Computed values

According to PET-OMAD-S (machine-learned potential), tetragonal S4TeZn5 in I-4m2, no. 119 has a second-order elastic constant C44 of 41.28 GPa, a Voigt-Reuss-Hill Poisson ratio ν_VRH of 0.307, a longitudinal sound speed in the polycrystalline material of 4.875 km s⁻¹, a transverse wave speed cT in a polycrystalline solid of 2.574 km s⁻¹ and a Debye temperature derived from elastic moduli of 311.4 K.

At the PBEsol level, tetragonal F8Li5Lu in I-4m2, no. 119 shows a second-order elastic constant C44 of 36.33 GPa, a Voigt-Reuss-Hill Poisson ratio ν_VRH of 0.294, a longitudinal sound speed in the polycrystalline material of 5.383 km s⁻¹, a transverse wave speed cT in a polycrystalline solid of 2.907 km s⁻¹ and a Debye temperature derived from elastic moduli of 452.3 K.

At the PET-OMAD-S (machine-learned potential) level, tetragonal Al5As2P3 in I-4m2, no. 119 shows a second-order elastic constant C44 of 51.72 GPa, a Voigt-Reuss-Hill Poisson ratio ν_VRH of 0.282, a theoretical Vickers hardness (Hv, empirical model) of 5.963 GPa, a longitudinal sound speed in the polycrystalline material of 6.657 km s⁻¹, a transverse wave speed cT in a polycrystalline solid of 3.670 km s⁻¹ and a Debye temperature derived from elastic moduli of 438.6 K.

At the PBEsol level, hexagonal AsCdLi in P6_3mc, no. 186 shows a second-order elastic constant C44 of 20.83 GPa, a Voigt-Reuss-Hill Poisson ratio ν_VRH of 0.289, a longitudinal sound speed in the polycrystalline material of 3.895 km s⁻¹, a transverse wave speed cT in a polycrystalline solid of 2.120 km s⁻¹ and a Debye temperature derived from elastic moduli of 259.1 K.

According to SOGGA, cubic Nb3W in Fm-3m, no. 225 has a second-order elastic constant C44 of 40.47 GPa, an orientationally averaged unscreened plasma frequency of 8.775 eV, a ρ × λ (directional average) of 4.808 10⁻¹⁶ Ω m², a Voigt-Reuss-Hill Poisson ratio ν_VRH of 0.387, a longitudinal sound speed in the polycrystalline material of 5.041 km s⁻¹ and a transverse wave speed cT in a polycrystalline solid of 2.163 km s⁻¹.

At the SevenNet-l3i5 (machine-learned potential) level, orthorhombic Au2BaCdZn in F222, no. 22 shows a second-order elastic constant C44 of 12.78 GPa, a Voigt-Reuss-Hill Poisson ratio ν_VRH of 0.399, a longitudinal sound speed in the polycrystalline material of 2.570 km s⁻¹, a transverse wave speed cT in a polycrystalline solid of 1.053 km s⁻¹ and a Debye temperature derived from elastic moduli of 120.7 K.

According to PET-MAD-S 1.6 (machine-learned potential), tetragonal AuLaSnZn2 in I4mm, no. 107 has a second-order elastic constant C44 of 30.85 GPa, a Voigt-Reuss-Hill Poisson ratio ν_VRH of 0.360, a longitudinal sound speed in the polycrystalline material of 3.587 km s⁻¹, a transverse wave speed cT in a polycrystalline solid of 1.679 km s⁻¹ and a Debye temperature derived from elastic moduli of 201.3 K.

According to PET-OMAD-S (machine-learned potential), hexagonal Ag3Ga in P-6m2, no. 187 has a second-order elastic constant C44 of 24.43 GPa, a Voigt-Reuss-Hill Poisson ratio ν_VRH of 0.399, a longitudinal sound speed in the polycrystalline material of 3.653 km s⁻¹, a transverse wave speed cT in a polycrystalline solid of 1.496 km s⁻¹ and a Debye temperature derived from elastic moduli of 197.9 K.

At the r2SCAN level, MgSnP2 in I-42d shows a second-order elastic constant C44 of 41.98 GPa, an ω_max(Γ) of the simulation cell of 365.6 cm⁻¹, a Voigt-Reuss-Hill Poisson ratio ν_VRH of 0.296, a longitudinal sound speed in the polycrystalline material of 5.499 km s⁻¹, a transverse wave speed cT in a polycrystalline solid of 2.958 km s⁻¹ and a Debye temperature derived from elastic moduli of 336.5 K.

At the PET-OMat-S (machine-learned potential) level, tetragonal GeSbSc in P4/nmm, no. 129 shows a second-order elastic constant C44 of 36.21 GPa, a Voigt-Reuss-Hill Poisson ratio ν_VRH of 0.236, a longitudinal sound speed in the polycrystalline material of 4.603 km s⁻¹, a transverse wave speed cT in a polycrystalline solid of 2.705 km s⁻¹ and a Debye temperature derived from elastic moduli of 318.8 K.

At the SevenNet-0 (machine-learned potential) level, KLuO2 in P63/mmc shows a second-order elastic constant C44 of 30.63 GPa, a Voigt-Reuss-Hill Poisson ratio ν_VRH of 0.268, a longitudinal sound speed in the polycrystalline material of 4.867 km s⁻¹, a transverse wave speed cT in a polycrystalline solid of 2.740 km s⁻¹ and a Debye temperature derived from elastic moduli of 364.3 K.

According to HSE06, NaAg3ZrS4 in P-43m has a second-order elastic constant C44 of 10.51 GPa, a Voigt-Reuss-Hill Poisson ratio ν_VRH of 0.304, a longitudinal sound speed in the polycrystalline material of 3.522 km s⁻¹, a transverse wave speed cT in a polycrystalline solid of 1.868 km s⁻¹ and a Debye temperature derived from elastic moduli of 210.2 K.

At the PBEsol level, tetragonal AsIn4P2Sb in I-42m, no. 121 shows a second-order elastic constant C44 of 34.87 GPa, a Voigt-Reuss-Hill Poisson ratio ν_VRH of 0.296, a theoretical Vickers hardness (Hv, empirical model) of 4.031 GPa, a longitudinal sound speed in the polycrystalline material of 4.173 km s⁻¹, a transverse wave speed cT in a polycrystalline solid of 2.248 km s⁻¹ and a Debye temperature derived from elastic moduli of 245.4 K.

According to PET-MAD-S 1.6 (machine-learned potential), Al3AsSb2 in P3m1 has a second-order elastic constant C44 of 28.47 GPa, a Voigt-Reuss-Hill Poisson ratio ν_VRH of 0.265, a theoretical Vickers hardness (Hv, empirical model) of 4.639 GPa, a longitudinal sound speed in the polycrystalline material of 4.872 km s⁻¹, a transverse wave speed cT in a polycrystalline solid of 2.753 km s⁻¹ and a Debye temperature derived from elastic moduli of 302.9 K.

According to MACE-MPA-0 (machine-learned potential), trigonal C5Nb2Si3 in P3m1, no. 156 has a second-order elastic constant C44 of 61.38 GPa, a Voigt-Reuss-Hill Poisson ratio ν_VRH of 0.306, a longitudinal sound speed in the polycrystalline material of 7.505 km s⁻¹, a transverse wave speed cT in a polycrystalline solid of 3.966 km s⁻¹ and a Debye temperature derived from elastic moduli of 573.9 K.

According to PET-MAD-S 1.6 (machine-learned potential), rhombohedral AsGaIn3Sb3 in R3m, no. 160 has a second-order elastic constant C44 of 20.62 GPa, a Voigt-Reuss-Hill Poisson ratio ν_VRH of 0.288, a theoretical Vickers hardness (Hv, empirical model) of 3.474 GPa, a longitudinal sound speed in the polycrystalline material of 3.719 km s⁻¹, a transverse wave speed cT in a polycrystalline solid of 2.031 km s⁻¹ and a Debye temperature derived from elastic moduli of 212.9 K.

At the SevenNet-l3i5 (machine-learned potential) level, LuAlSi2 in P-3m1 shows a second-order elastic constant C44 of 31.27 GPa, a Voigt-Reuss-Hill Poisson ratio ν_VRH of 0.409, a longitudinal sound speed in the polycrystalline material of 4.373 km s⁻¹, a transverse wave speed cT in a polycrystalline solid of 1.714 km s⁻¹ and a Debye temperature derived from elastic moduli of 216.1 K.

At the PET-OMAD-S (machine-learned potential) level, SrCa2Te3 in P-3m1 shows a second-order elastic constant C44 of 31.22 GPa, a Voigt-Reuss-Hill Poisson ratio ν_VRH of 0.225, a longitudinal sound speed in the polycrystalline material of 3.775 km s⁻¹, a transverse wave speed cT in a polycrystalline solid of 2.248 km s⁻¹ and a Debye temperature derived from elastic moduli of 231.7 K.

At the SevenNet-l3i5 (machine-learned potential) level, hexagonal MgSe2Zr in P6_3/mmc, no. 194 shows a second-order elastic constant C44 of 37.42 GPa, a Voigt-Reuss-Hill Poisson ratio ν_VRH of 0.301, a longitudinal sound speed in the polycrystalline material of 4.922 km s⁻¹, a transverse wave speed cT in a polycrystalline solid of 2.628 km s⁻¹ and a Debye temperature derived from elastic moduli of 317.0 K.

According to PBEsol, Ba2FeH6 in Fm-3m has a second-order elastic constant C44 of 17.25 GPa, a Voigt-Reuss-Hill Poisson ratio ν_VRH of 0.298, a longitudinal sound speed in the polycrystalline material of 3.991 km s⁻¹, a transverse wave speed cT in a polycrystalline solid of 2.141 km s⁻¹ and a Debye temperature derived from elastic moduli of 302.3 K.

According to MACE-MPA-0 (machine-learned potential), tetragonal AgHf4Zn in P4/mmm, no. 123 has a second-order elastic constant C44 of 82.42 GPa, a Voigt-Reuss-Hill Poisson ratio ν_VRH of 0.312, a longitudinal sound speed in the polycrystalline material of 3.883 km s⁻¹, a transverse wave speed cT in a polycrystalline solid of 2.028 km s⁻¹ and a Debye temperature derived from elastic moduli of 248.4 K.

According to PBEsol, cubic AgCaCdY in F-43m, no. 216 has a second-order elastic constant C44 of 34.11 GPa, an orientationally averaged unscreened plasma frequency of 4.527 eV, a ρ × λ (directional average) of 13.51 10⁻¹⁶ Ω m², a Voigt-Reuss-Hill Poisson ratio ν_VRH of 0.303, a longitudinal sound speed in the polycrystalline material of 3.838 km s⁻¹ and a transverse wave speed cT in a polycrystalline solid of 2.042 km s⁻¹.

According to PET-OMat-S (machine-learned potential), tetragonal Nb2ScZn in P4/mmm, no. 123 (remark: doubtful: the cell is unstable against strain in DFT) has a second-order elastic constant C44 of 59.94 GPa and a Voigt-Reuss-Hill Poisson ratio ν_VRH of 0.364.

At the MACE-MPA-0 (machine-learned potential) level, trigonal CePd2Sb2Zr in P-3m1, no. 164 (remark: not the ground state) shows a second-order elastic constant C44 of 42.83 GPa, a Voigt-Reuss-Hill Poisson ratio ν_VRH of 0.317, a longitudinal sound speed in the polycrystalline material of 4.067 km s⁻¹, a transverse wave speed cT in a polycrystalline solid of 2.106 km s⁻¹ and a Debye temperature derived from elastic moduli of 250.6 K.

At the PET-OMat-S+D3(BJ) (machine-learned potential) level, rhombohedral As3In7NP3 in R3m, no. 160 shows a second-order elastic constant C44 of 24.28 GPa, a Voigt-Reuss-Hill Poisson ratio ν_VRH of 0.308, a theoretical Vickers hardness (Hv, empirical model) of 4.163 GPa, a longitudinal sound speed in the polycrystalline material of 4.326 km s⁻¹, a transverse wave speed cT in a polycrystalline solid of 2.278 km s⁻¹ and a Debye temperature derived from elastic moduli of 258.1 K.

According to PET-OMAD-S (machine-learned potential), Na2Cs in P63/mmc has a second-order elastic constant C44 of 1.85 GPa, a Voigt-Reuss-Hill Poisson ratio ν_VRH of 0.272, a longitudinal sound speed in the polycrystalline material of 1.980 km s⁻¹, a transverse wave speed cT in a polycrystalline solid of 1.108 km s⁻¹ and a Debye temperature derived from elastic moduli of 97.26 K.

At the PET-MAD-S 1.6 (machine-learned potential) level, tetragonal Ga2MgSe4 in I-42m, no. 121 shows a second-order elastic constant C44 of 25.74 GPa, a Voigt-Reuss-Hill Poisson ratio ν_VRH of 0.266, a longitudinal sound speed in the polycrystalline material of 3.926 km s⁻¹, a transverse wave speed cT in a polycrystalline solid of 2.217 km s⁻¹ and a Debye temperature derived from elastic moduli of 250.1 K.

At the HSE06 level, trigonal AlAs2Bi2In3 in P3m1, no. 156 shows a second-order elastic constant C44 of 18.06 GPa, a Voigt-Reuss-Hill Poisson ratio ν_VRH of 0.299, a longitudinal sound speed in the polycrystalline material of 3.495 km s⁻¹, a transverse wave speed cT in a polycrystalline solid of 1.871 km s⁻¹ and a Debye temperature derived from elastic moduli of 196.7 K.

At the PET-OMAD-S+D3(BJ) (machine-learned potential) level, rhombohedral ScSe3Si in R-3, no. 148 shows a second-order elastic constant C44 of 17.80 GPa and a Voigt-Reuss-Hill Poisson ratio ν_VRH of 0.239.

According to PET-OMat-S (machine-learned potential), tetragonal NbSi2Ti2 in P4/mbm, no. 127 has a second-order elastic constant C44 of 102.9 GPa, a Voigt-Reuss-Hill Poisson ratio ν_VRH of 0.242, a longitudinal sound speed in the polycrystalline material of 7.379 km s⁻¹, a transverse wave speed cT in a polycrystalline solid of 4.307 km s⁻¹ and a Debye temperature derived from elastic moduli of 569.4 K.

According to HSE06, cubic CuMgZnZr in F-43m, no. 216 has a second-order elastic constant C44 of 72.41 GPa, a Voigt-Reuss-Hill Poisson ratio ν_VRH of 0.260, a longitudinal sound speed in the polycrystalline material of 5.250 km s⁻¹, a transverse wave speed cT in a polycrystalline solid of 2.991 km s⁻¹ and a Debye temperature derived from elastic moduli of 385.5 K.

According to PET-OMAD-S (machine-learned potential), tetragonal AuInPd2 in P4/mmm, no. 123 has a second-order elastic constant C44 of 74.85 GPa, a Voigt-Reuss-Hill Poisson ratio ν_VRH of 0.352, a longitudinal sound speed in the polycrystalline material of 4.071 km s⁻¹, a transverse wave speed cT in a polycrystalline solid of 1.946 km s⁻¹ and a Debye temperature derived from elastic moduli of 257.5 K.